## amorphous InGaZnO4 (cooled at 270 K/ps), O atom (of a hydroxyl; neighbours Zn at 2.04 Å (which has 6 O), Zn at 2.06 Å (4 O), In at 2.24 Å (6 O); H at 0.975 Å; 0.98 Å from the defect) at interstitial H (charge +1; as a hydroxyl; nearest metals Zn at 2.4 Å, Zn at 2.5 Å, Ga at 2.6 Å, In at 2.8 Å and Zn at 2.8 Å)
r²SCAN results
remark: such values missed their lab check; a learned potential made the glass; includes a lasting rearrangement of the glass
quadrupole coupling C_Q of ¹⁷O: -5.65 MHz
field-gradient asymmetry η: 0.39

## amorphous In-Ga-Zn oxide (In:Ga:Zn = 2:3:1), O atom (bonded to 1 In, 1 Ga and 2 Zn; 3.91 Å from the defect) at an O vacancy holding one H (charge +1; as H on metal; the missing O was bonded to 1 In and 2 Ga; nearest metals Ga at 2.0 Å, In at 2.0 Å, Ga at 2.4 Å, Ga at 3.5 Å and Zn at 3.5 Å)
LAK on r2SCAN geometries results
remark: such values missed their lab check; a learned potential made the glass
quadrupole coupling C_Q of ¹⁷O: 2.73 MHz

## In-Ga-Zn oxide (amorphous, 1:3:6 metal atomic ratio), O atom (bonded to 1 In, 1 Ga and 1 Zn; 2.43 Å from the defect) at interstitial H (charge -1; as H on metal; nearest metals Zn at 1.6 Å, Zn at 1.7 Å, Ga at 2.3 Å, Zn at 2.9 Å and Zn at 3.0 Å)
HSE06 on r2SCAN geometries results
remark: such values missed their lab check; a learned potential made the glass; usually not the lowest form at this charge
quadrupole coupling C_Q of ¹⁷O: 5.72 MHz

## In-Ga-Zn oxide (amorphous, 2:1:1 metal atomic ratio), O atom (bonded to 3 In and 1 Ga; 2.90 Å from the defect) at an O vacancy holding one H (charge +1; as H on metal; the missing O was bonded to 2 In and 1 Ga; nearest metals In at 2.1 Å, In at 2.1 Å, Ga at 2.8 Å, Zn at 3.7 Å and Ga at 3.9 Å)
HSE06 on r2SCAN geometries results
remark: such values missed their lab check; a learned potential made the glass; includes a lasting rearrangement of the glass
quadrupole coupling C_Q of ¹⁷O: -2.04 MHz

## In-Ga-Zn oxide (amorphous, 2:1:2 metal atomic ratio), O atom (bonded to 2 In and 2 Zn; 3.42 Å from the defect) at interstitial H (charge -1; as a hydroxyl; nearest metals Zn at 2.6 Å, In at 2.7 Å, In at 2.7 Å, Zn at 2.9 Å and In at 2.9 Å)
r²SCAN results
remark: such values missed their lab check; a learned potential made the glass; it may ionize in a larger cell; metals trap two of the electrons, and in HSE06 such forms are almost never as stable as charge +1
quadrupole coupling C_Q of ¹⁷O: 1.31 MHz
field-gradient asymmetry η: 0.61